Simulation summary

crystal & symmetry & method & remark & result \\
\hline
La2Tc2O9 & P-1 & HSE & - & magnitude of the largest Tc magnetic moment within atomic spheres 0.60 μB \\
Na3YBr6 & P21/c & r2SCAN+rVV10 & - & elastic modulus c44 9.1 GPa; elastic modulus c55 7.8 GPa; elastic modulus c66 13.4 GPa; elastic modulus c15 -1.0 GPa; elastic modulus c25 -0.1 GPa; elastic modulus c35 3.0 GPa \\
PmHICl & R3m & HSE & 4f levels left out & calculated E_g 4.32 eV \\
BaZrMoN4 & P21/m & r²SCAN & - & bulk modulus −V(∂P/∂V) 70.4 GPa \\
Eu2H3Br & P-3m1 & r²SCAN & - & bandgap pressure coefficient α_P -11.2 meV/GPa; calculated volume deformation potential of the band gap a_V 0.47 eV; calculated dE_g^dir/d ln V 2.67 eV; logarithmic volume derivative of the magnetic moment 0.00; bulk modulus −V(∂P/∂V) 41.5 GPa \\
Ca2TaN3 & Cmce & r2SCAN shifted to the HSE06 gap & - & n (E ∥ a, λ = 589 nm) 2.47; index of refraction for b-polarized light (589 nm) 2.49; n_c(589 nm) 2.54 \\
ordered Sr0.5Ca0.5Bi2 & Pm & r2SCAN+rVV10 & - & unscreened Drude plasma frequency ħω_p 4.63 eV; minimum unscreened ħω_p over polarizations 1.61 eV; lowest plasmon energy ħω_pl 13.04 eV; −Re(ε)/Im(ε) at a wavelength of 633 nm 0.25; fraction of incident sunlight absorbed by an opaque specimen 37 %; fraction of daylight transmitted by a 10-nm-thick film 29 % \\
Ba2Mg6Si3 & P-62m & r²SCAN & - & DOS at the Fermi level 0.39 per eV per atom \\